Simulation summary

a shorted capacitor of wurtzite Ga0.67Sc0.33N (0001) between Re(0001) electrodes, 8 cation planes thick, ordered alloy with zigzag chains of the rarer cation, hcp Re strained to fit the film, single domain, planes counted from the interface that the polarization points away from by r2SCAN+rVV10 (remark: not checked against measurements; an interface reacted) => cation–anion polar displacement along the film normal in cation plane 1 0.82 Å, cation–anion polar displacement along the film normal in cation plane 2 0.55 Å, cation–anion polar displacement along the film normal in cation plane 3 0.58 Å, cation–anion polar displacement along the film normal in cation plane 4 0.59 Å, cation–anion polar displacement along the film normal in cation plane 5 0.59 Å, cation–anion polar displacement along the film normal in cation plane 6 0.59 Å
a shorted capacitor of wurtzite Zn0.67Mg0.33O (0001) between B-ended ZrB2(0001) electrodes, 8 cation planes thick, ordered alloy with zigzag chains of the rarer cation, AlB2-type ZrB2 strained to fit the film, abrupt single-domain model, planes counted from the interface that the polarization points away from by r2SCAN+rVV10 (remark: not checked against measurements) => cation–anion polar displacement along the film normal in cation plane 1 0.65 Å, cation–anion polar displacement along the film normal in cation plane 2 0.68 Å, cation–anion polar displacement along the film normal in cation plane 3 0.66 Å, cation–anion polar displacement along the film normal in cation plane 4 0.65 Å, cation–anion polar displacement along the film normal in cation plane 5 0.65 Å, cation–anion polar displacement along the film normal in cation plane 6 0.65 Å
Cr(111)/Pca2_1-ZrO₂(111)/Cr(111) junction in short circuit, 6 cation monolayers, strained bcc Cr fitted to the film, sharp single-domain model, polarization zero in cubic fluorite, layer 1 at the interface polarization points away from by r2SCAN+rVV10 (remark: not checked against measurements; the electrode is strained by up to 6.5%; an electrode reconstructed) => cation–anion polar displacement along the film normal in cation plane 1 0.19 Å, cation–anion polar displacement along the film normal in cation plane 2 0.20 Å, cation–anion polar displacement along the film normal in cation plane 3 0.20 Å, cation–anion polar displacement along the film normal in cation plane 4 0.19 Å, cation–anion polar displacement along the film normal in cation plane 5 0.20 Å, cation–anion polar displacement along the film normal in cation plane 6 0.24 Å
wurtzite Ga₀.₆₇Sc₀.₃₃N(0001) film sandwiched between Al-terminated IrAl(001) electrodes under short-circuit conditions, 8 cation planes thick, ordered alloy with zigzag chains of the rarer cation, CsCl-type IrAl strained to fit the film, abrupt single-domain model, planes numbered from the interface P points away from by r2SCAN+rVV10 (remark: not checked against measurements) => cation–anion polar displacement along the film normal in cation plane 1 0.65 Å, cation–anion polar displacement along the film normal in cation plane 2 0.62 Å, cation–anion polar displacement along the film normal in cation plane 3 0.61 Å, cation–anion polar displacement along the film normal in cation plane 4 0.61 Å, cation–anion polar displacement along the film normal in cation plane 5 0.61 Å, cation–anion polar displacement along the film normal in cation plane 6 0.62 Å
MFM capacitor at 0 V (ferroelectric: tetragonal P4mm PbTiO₃ (001), both electrodes: Ag (001)), 16-cation-plane film with TiO₂ bottom and PbO top terminations, fcc Ag electrodes matched to the film in-plane lattice, sharp interfaces, single domain, P pointing to the top interface after spontaneously switching from the opposite state, planes counted from the bottom interface by r2SCAN+rVV10 (remark: not checked against measurements; the electrode is strained by up to 5.0%) => cation–anion polar displacement along the film normal in cation plane 1 0.32 Å, cation–anion polar displacement along the film normal in cation plane 2 0.30 Å, cation–anion polar displacement along the film normal in cation plane 3 0.29 Å, cation–anion polar displacement along the film normal in cation plane 4 0.35 Å, cation–anion polar displacement along the film normal in cation plane 5 0.27 Å, cation–anion polar displacement along the film normal in cation plane 6 0.35 Å